Computed values

Within vdW-DF2, monoclinic ordered Si0.5Ge2.5N4 in Pm is found to have an electron effective mass of 0.31 m_e.